First-principles data

When the Br_S defect (6-fold site) in Nb3S4 (P63/m) (1 in every 16 substituted) is calculated with r2SCAN, the substitution energy is 1.76 eV.
When CrRu3 (P63/mmc) is calculated with LDA, the volume is 12.6 Å³/atom.
We ran rev-vdW-DF2 on 1T-PtSe2 (P-3m1) and found that its N(E) within ~0.4 eV of E_F is 0.293 states/eV per atom.
We ran HSE06 on the V_S^{0} defect (site 2 of 4) in a sheet of SnPt3S8 (calculated in a cell of 36 atoms) (remark: doubtful) and found that its electron affinity (EA) is 5.12 eV.
We ran HSE06 on a (11-20)-oriented La2IrAg surface (R-3m) (8.4 Å slab) and found that its workfunction is 3.17 eV.
We ran HSE06+D3 on a sheet of BiScTe3 (R3m) (2 layers) (remark: doubtful) and found that its electron affinity (EA) is 5.18 eV.
When the Ce_Mo defect in scheelite-type strontium molybdate (I41/a) (1 in every 4 substituted) is calculated with r2SCAN0, the calculated widest gap in the density of states around E_F is 3.020 eV, the calculated energy gap between occupied and unoccupied states is 1.908 eV, the net magnetic moment of the simulation cell (spin only) is 2 μ_B and the max. atomic spin moment m_s is 0.435 μ_B.
When a (110)-oriented CrMnRuSb surface (F-43m) (6.5 Å slab) is calculated with r2SCAN (remark: doubtful: it includes the strain energy of another functional's geometry), the surface energy is 0.89 J/m².
When Bi substituting for S in zinc-blende ZnS (F-43m) (1 in 16) is calculated with PBEsol, the substitution energy is 3.88 eV.
We ran TASK on the V_Au^{0} defect in RbKAuP (Amm2) (calculated in a cell of 32 atoms) and found that its net magnetic moment of the simulation cell (spin only) is 0.963 μ_B and its max. atomic spin moment m_s is 0.138 μ_B.
We ran r2SCAN on the Ga_Al^{0} defect (site 2 of 2) in Ga4Al2P3As3 (Pm) (calculated in a cell of 24 atoms) and found that its average outward displacement of the defect's nearest neighbors is 0.002 Å and its largest host-atom relaxation distance is 0.008 Å.
When Ta2CrB2 (P4/mbm) is calculated with HISS, the N(E) within ~0.4 eV of E_F is 0.158 states/eV per atom.
When an atomically thin sheet of ZrSHCl (R3m) (1 layer thick) is calculated with LDA (remark: doubtful), the ionisation energy is 6.86 eV.
We ran r2SCAN on NbCuAl2 (P4/mmm) and found that its cell parameter a is 3.962 Å and its unit-cell parameter c is 3.762 Å.
We ran r2SCAN on a (11-20)-oriented Mg4IrPtIn2 surface (P-6m2) (4.6 Å slab) and found that its surface energy is 0.90 J/m².
We ran r2SCAN on Be substituting for Ir in NbIr (P4/mmm) (1 in 16) and found that its N(E) within ~0.4 eV of E_F is 0.745 states/eV per atom.
We ran r2SCAN on Y3C (Immm) and found that its N(E) within ~0.4 eV of E_F is 1.026 states/eV per atom.
When a thin film exposing the (001) face of BiAlO3 (~10 Å thick, indexed on the ordered crystal's axes) is calculated with HISS+SOC, the ionisation energy is 6.97 eV.
We ran vdW-DF on Zr3Ni2PdAl3 (P-62m) and found that its N(E) within ~0.4 eV of E_F is 0.571 states/eV per atom.
We ran r2SCAN on Y6In5Ga (Cmmm) and found that its volume is 25.9 Å³/atom.
We ran r2SCAN+rVV10 on a (010)-oriented LaCuO3 surface (Ama2) (19.0 Å slab) and found that its electron affinity (EA) is 4.05 eV.
We ran PBEsol on the Ba_i^{0} defect in Ba2S (P4/nmm) (supercell of 24 atoms, under sulfur-rich conditions) and found that its formation enthalpy is 3.67 eV.
When Ba3SrCu2Si4O14 (Cm) is calculated with MACE-MPA-0 (machine-learned potential), the bulk modulus B is 80 GPa.
We ran PBEsol on a thin film exposing the (100) face of Pt4In (t_film ≈ 9 Å, surface ∥ parent {310}_cubic, outermost Pt → Ni) and found that its N(E) within ~0.2 eV of E_F is 1.044 states/eV per atom, its spin polarization near the Fermi level is -20.10 % and its max. atomic spin moment m_s is 0.543 μ_B.